Computed values

LaOs3Si2 (P6/mmm), uniaxial [11-20] strain of -1% by PET-OMat-S (machine-learned potential) -> V/N 17.0 Å3/atom